{"compound": "bare Mo(110) surface", "system": "ordered monolayer of the amine C6H7N (R-NH2 → RNH2*, R = phenyl), grafting density 4.77 molecules/nm², 2 per simulation cell", "method": "BEEF-vdW on rev-vdW-DF2 geometries", "remark": "this kind of calculation missed its lab check; such changes were mostly too negative", "change in work function on coating [eV]": -2.11}
{"compound": "trifluoroacetylacetone (enol) adsorbed on Si(100)-(2×1), with one Cl on each dimer atom", "system": "intact molecule, surface coverage 0.85 nm^-2", "method": "RPBE-D3//r2SCAN+rVV10", "remark": "not checked against measurements", "adsorption energy (negative if bound) [eV]": -0.33}
{"compound": "hafnium oxide", "space_group": "Pca2_1", "system": "C substitutional on O, charge +1, spin 1/2, on the O site with 4 Hf at a mean 2.18 Å, about C1 symmetry, nucleus: O with 3 Hf at 2.04 to 2.15 Å, 2.72 Å from the atom with the most spin", "method": "PBEsol on HSE06 geometries", "remark": "the electron may be partly the host's own", "isotropic ¹⁷O hyperfine coupling a [MHz]": -7.56, "axial ¹⁷O hyperfine coupling b (A∥ = a + 2b) [MHz]": -5.72, "quadrupole coupling eQVzz/h of ¹⁷O [MHz]": 1.28, "net spin on the atom (in its Voronoi cell) [electrons]": 0.041}
{"compound": "COOH(ads) → CO2(ads) + H(ads) on hexagonal MoSi2(10-11) (Si termination)", "method": "harmonic transition-state theory on optB88-vdW//rev-vdW-DF2", "remark": "the same calculation in rev-vdW-DF2 missed its lab check on barriers; the surface itself rearranges", "log10 of the forward rate constant in s⁻¹ (200 °C)": 4.7, "log10 of the forward rate constant in s⁻¹ (300 °C)": 6.2, "log10 of the forward rate constant in s⁻¹ (400 °C)": 7.2}
{"compound": "elementary step Ru(CH2CHCHCH)(CO)3* + * → Ru(CO)3* + CH2CHCHCH* on Ru(0001)", "method": "harmonic transition-state theory on r2SCAN+rVV10//rev-vdW-DF2", "remark": "the same calculation in rev-vdW-DF2 missed its lab check on barriers; the barrier may be far too high, as the path may not begin at the reactant's lowest pose", "log10 of the forward rate constant in s⁻¹ (200 °C)": 6.5, "log10 of the forward rate constant in s⁻¹ (300 °C)": 7.8, "log10 of the forward rate constant in s⁻¹ (400 °C)": 8.7, "log10 of the backward rate constant in s⁻¹ (300 °C, per site at unit coverages)": 6.3}
{"compound": "amorphous In-Ga-Zn-O (In:Ga:Zn = 3:1:2)", "system": "O atom (bonded to 4 In at 2.05 to 2.56 Å), no defects, quench #3", "method": "HSE06 on r2SCAN geometries", "remark": "such values missed their lab check; a learned potential made the glass", "quadrupole coupling C_Q of ¹⁷O [MHz]": -2.91}
{"compound": "molybdenum mononitride", "space_group": "Pnma", "system": "Al diffusing by the vacancy mechanism, replacing molybdenum, paired with a molybdenum vacancy, axes b < c < a, rich limits from the pure elements or spontaneous vacancy formation, competing compounds not considered", "method": "PBEsol on r2SCAN geometries", "remark": "the same calculation in r2SCAN missed its lab check; the perfect host can distort, which makes this less sure; a structure wasn't relaxed in its final electronic state; diffusion in real samples may be far faster", "activation energy of diffusion with equilibrium vacancies (Mo-rich) [eV]": 3.77, "activation energy of diffusion with equilibrium vacancies (N-rich) [eV]": 2.70}
{"compound": "copper", "space_group": "Fm-3m", "system": "Al-H pair (Al on Cu's site and interstitial H), 108-site supercell, pair separation 2.03 Å, 4 common host neighbors, H coordinated by 5 Cu", "method": "r2SCAN", "change in the relaxation volume on pairing [Å³]": 0.2, "largest displacement of a host atom [Å]": 0.09, "Bader charge of Al [e]": 1.78, "shortest Al-Cu distance [Å]": 2.50, "displacement of Al off the lattice site [Å]": 0.09, "Bader charge of H [e]": -0.39}
{"compound": "interstitial O in a stack of amorphous Al2O3 between TiN(001) electrodes with 5.2 more O per nm²", "system": "3.2 Å inside the electrode from interface 1, 8.6×10¹³ per cm²", "method": "LAK", "remark": "one site in one model; only its sign was checked against measurements", "shift of the electron barrier (positive if the effective work function rises) [eV]": -0.06}
{"compound": "WH2Cl4 → WH2Cl3 + Cl (gas phase)", "method": "ωB97M-V//ωB97X-D3(BJ)", "remark": "not checked against measurements; a structure keeps a stray imaginary mode", "bond dissociation energy at 0 K [eV]": 2.55}
{"compound": "amorphous Ga-Zn oxide (Ga:Zn = 1:1)", "system": "O atom (bonded to 1 Ga and 3 Zn; 2.96 Å from the defect) at interstitial H (charge -1; as a hydroxyl; nearest metals Ga at 2.2 Å, Ga at 2.4 Å, Zn at 2.4 Å, Zn at 2.6 Å and Zn at 2.7 Å)", "method": "r2SCAN", "remark": "such values missed their lab check; a learned potential made the glass; metals trap two of the electrons, and in HSE06 such forms are almost never as stable as charge +1; includes a lasting rearrangement of the glass", "quadrupole coupling C_Q of ¹⁷O [MHz]": 3.47, "field-gradient asymmetry η": 0.07}
{"compound": "wurtzite CdSe", "space_group": "P63mc", "system": "N on Se's site", "method": "HSE06", "distance from the N atom to its nearest neighbour, Se (charge +2) [Å]": 1.85, "displacement of the N atom from the lattice site (charge +2) [Å]": 1.35, "distance from the N atom to its nearest neighbour, Cd (charge 0) [Å]": 2.17, "displacement of the N atom from the lattice site (charge 0) [Å]": 0.46}
{"compound": "wurtzite ZnO", "space_group": "P63mc", "system": "S on O's site, charge 0", "method": "r2SCAN", "remark": "such values missed their lab check, which had only other elements", "initial-state Zn 2p binding-energy shift from the perfect crystal (mean over 3 atoms 2.2 Å from the defect's centre) [eV]": 0.47, "initial-state Zn 2p binding-energy shift from the perfect crystal (one atom 2.3 Å from the defect's centre) [eV]": 0.43, "initial-state Zn 2p binding-energy shift from the perfect crystal (one atom 3.2 Å from the defect's centre) [eV]": 0.06, "initial-state Zn 2p binding-energy shift from the perfect crystal (one atom 3.8 Å from the defect's centre) [eV]": 0.03}
{"compound": "amorphous TiO2", "system": "reaction Ti-O + H2 → Ti-H + H-O of one molecule with one Ti-O bond, at one 1.92 Å bond picked as typical, with the attacked Ti bonded to 6 O, and the leaving O to 3 Ti at angles of 97° and 155° to the bond", "method": "rev-vdW-DF2 on r2SCAN+rVV10 geometries", "remark": "the same calculation in r2SCAN+rVV10 missed its lab check on reaction energies; a learned potential made the glass; the search is unsure in glasses with a metal; reducing the cations instead may be far more favourable; the attacked bond doesn't fully break", "reaction energy (from the free gas and the empty glass, negative if favourable) [eV]": 1.37}
{"compound": "low-density a-InGaZnO4 (ρ = 4.75 g/cm³)", "system": "O atom (bonded to 1 In and 3 Ga; 3.70 Å from the defect) at an O vacancy (charge +2; the missing O was bonded to 1 In, 1 Ga and 2 Zn; nearest metals Zn at 2.0 Å, Ga at 2.1 Å, Zn at 2.1 Å, In at 2.9 Å and Zn at 3.1 Å)", "method": "HSE06 on r2SCAN geometries", "remark": "such values missed their lab check; a learned potential made the glass", "quadrupole coupling C_Q of ¹⁷O [MHz]": 3.08}
{"compound": "freestanding (001)-oriented tetragonal Hf0.5Zr0.5O2 (P42/nmc) thin film with a thickness of 5 cation layers", "system": "3.6 x 3.6 x 5.2 Å reference cell for hkl, interleaved Hf and Zr planes, uncovered surfaces", "method": "r2SCAN+rVV10", "remark": "not checked against measurements; the k-mesh can miss a band edge", "electron affinity (from the bulk band edge, mean of both faces) [eV]": 3.38}
{"compound": "P4mm PbTiO3(001) slab between two SrO-terminated SrRuO3(001) electrodes held at the same potential", "system": "17 cation-containing layers, TiO2 facing the electrodes, film at -2% equibiaxial strain, cubic SrRuO3 perovskite strained into registry with it, atomically abrupt, monodomain", "method": "r2SCAN+rVV10", "remark": "not checked against measurements; sensitive to spin; carriers spilled into the film in r2SCAN+rVV10, so barriers and fields reflect a pinned band edge, not the interface", "out-of-plane electric field in the film (negative if it opposes the polarization) [MV/cm]": -7.0}
{"compound": "calcium- and silicon-codoped wurtzite GaN, with 16.7% and 16.7% of cation sites occupied, respectively", "system": "stress-free, Ga32Ca8Si8N48 SQS supercell, one configuration", "method": "PBEsol", "remark": "not checked against measurements; functionals disagree widely", "electromechanical coupling kt² [%]": 1.9}
{"compound": "SiO2 on (110) silicon", "system": "Si atom (bonded to 3 Si at 2.35 to 2.42 Å; 2.1 Å from the defect's centre; 4.9 Å into the Si from the interface) at a Si vacancy (charge -2; 4.8 Å into the Si from the interface) in a stack", "method": "HSE06 ΔSCF", "remark": "atoms' shifts narrowly missed their lab check; one small model of the interface; the frozen core made Si's shifts 12% too large in test molecules", "core-level Si 2p binding-energy shift (relative to the same atom without the defect) [eV]": -1.10}
{"compound": "4H-silicon carbide", "space_group": "P6_3mc", "system": "pair made of a C vacancy and a Mg substitutional on Si, 4H polytype, charge +1, spin 1/2, on the hexagonal site of Si and the quasi-cubic site of C, about C1 symmetry, nucleus: Si with 4 C at 1.86 to 1.89 Å, 1.86 Å from the atom with the most spin", "method": "HSE06", "remark": "the isotropic part lacks core polarization", "principal ²⁹Si hyperfine value (smallest in size) [MHz]": 25.9, "principal ²⁹Si hyperfine value (middle in size) [MHz]": 26.6, "principal ²⁹Si hyperfine value (largest in size) [MHz]": 27.3}
{"compound": "single iridium adatom on a suspended hexagonal SiO2 bilayer without defects", "method": "rev-vdW-DF2 on r2SCAN+rVV10 geometries", "remark": "the same calculation in r2SCAN+rVV10 missed its lab check; the top is a crossing of two electronic states", "energy relative to the free atom (at the transition state for passing through) [eV]": 0.03}
{"compound": "single Y atom on freestanding GaS monolayer with one S vacancy in the top S layer", "method": "RPBE on r2SCAN+rVV10 geometries", "remark": "the same calculation in r2SCAN+rVV10 missed its lab check; may not be converged; the highest hop lies on one face, not in the crossing", "energy relative to the free atom (at the transition state for passing through) [eV]": -2.11, "energy relative to an adatom on the pristine sheet (at the transition state for passing through) [eV]": -0.96}
{"compound": "process e⁻ + HfCl2(NH3) → HfCl2⁻ + NH3 (DEA, gas phase)", "method": "B2GP-PLYP-D3(BJ)//ωB97X-D3(BJ)", "remark": "not checked against measurements", "thermochemical threshold energy at 0 K [eV]": -0.52}
{"compound": "the reaction SiH3Cl* → SiH2Cl* + H* on Si/Ti-terminated C54-TiSi2(131) (axes a < b < c)", "method": "rev-vdW-DF2", "remark": "it probably has a faster way to split", "Si-H distance in the transition state (breaking bond) [Å]": 1.91, "magnitude of the transition state's imaginary frequency (rigid slab) [cm-1]": 209, "net Bader charge on the adsorbate in the transition state [e]": -0.84, "zero-point correction to the forward barrier [eV]": -0.07}
{"compound": "α-cristobalite SiO2(101) with 4.9 single silanols per nm², after replacing 3.7 OH per nm² by F", "system": "reaction OH(surface) + 1/2 F2(g) → F(surface) + 1/2 O2(g) + 1/2 H2(g), 1.63 nm² cell", "method": "r2SCAN+rVV10", "remark": "not checked against measurements", "mean reaction energy (from zero up to this coverage) [eV]": -0.67}
{"compound": "Si-terminated CoSi2(111) with one Co atom 3.8 Å below the surface replaced by In", "method": "r2SCAN+rVV10 on rescaled rev-vdW-DF2 geometries", "remark": "the same calculation in rev-vdW-DF2 missed its lab check on pure metals; the thin clean slab is slightly more stable with its upper planes slid; metastable, as a structure with a displaced host atom lies lower", "substitution energy (In taken from gaseous InH3 minus 3/2 H2, Co returned to ferromagnetic solid Co) [eV]": 1.93}
{"compound": "reaction ScCp2Cl(g) + 12 Al(CH3)2Cl(g) → Al3Sc(s) + 2 AlCp(g) + 6 Al(CH3)Cl2(g) + AlCl(g) + 18 CH3(g)", "method": "RPBE//rev-vdW-DF2", "remark": "this method missed its lab check, putting depositions too far uphill", "electronic reaction energy [eV]": 35.03, "reaction free energy with each gas at 1 bar (200 °C) [eV]": 24.73, "reaction free energy with each gas at 1 bar (300 °C) [eV]": 22.94, "reaction free energy with each gas at 1 bar (400 °C) [eV]": 21.17}
{"compound": "one Zn adatom on free-standing monolayer 1H-MoS2 with three vacant S columns around one ring", "system": "at its landing site", "method": "r2SCAN+rVV10", "remark": "this method missed its lab check", "distance from the sheet's mid-plane [Å]": 2.02}
{"compound": "dissociative ionization of gaseous InCl2(AsH3) into InCl(AsH3) + Cl⁺ + 2 e⁻ by electron impact", "method": "ωB97M-V//ωB97X-D3(BJ)", "remark": "not checked against measurements", "thermochemical threshold energy at 0 K [eV]": 15.06}
{"compound": "W on Ga's site with added H near the interface of amorphous SiO2 on amorphous InGaZnO4", "system": "2.7 Å into the amorphous InGaZnO4 from interface 1", "method": "HISS", "remark": "one site in one model; includes a wider rearrangement of the stack; an unsure charge correction; the passivant doesn't stay bonded at the defect; its depth differs with its charge; not checked against measurements", "binding energy (positive if bound) relative to a free H atom (Fermi level at the VBM of amorphous InGaZnO4) [eV]": 6.06, "binding energy (positive if bound) relative to a free H atom (Fermi level at mid-gap of amorphous InGaZnO4) [eV]": 4.28, "binding energy (positive if bound) relative to a free H atom (Fermi level at the CBM of amorphous InGaZnO4) [eV]": 2.51}
{"compound": "clean W(110) surface", "system": "reaction Ru(EtCp)2 → Ru(EtCp)* + EtCp* (Ru(EtCp)2 = bis(ethylcyclopentadienyl)ruthenium) at a full inhibitor layer of butylphosphonic acid (bound by BuPO3H2 → PC4H10O3* + ½ H2; 5.4 per nm²), supercell area of 1.48 nm²", "method": "rev-vdW-DF2//r2SCAN+rVV10", "remark": "not checked against measurements; a surface atom is drawn up, over an unknown barrier; from a constrained structure, not a true saddle; its electronic state is in doubt", "transition-state energy (relative to the separated reactants) [eV]": 9.13, "activation barrier (from the adsorbed state) [eV]": 9.63, "shift of the transition-state energy by the inhibitor (inhibited less uninhibited surface, each at its best site) [eV]": 12.02}
{"compound": "Ag1 Y1", "space_group": "Pm-3m", "method": "RPBE", "lattice constant a [Å]": 3.688, "expt.": "a = 3.62 Å (CsCl type, 298 K)"}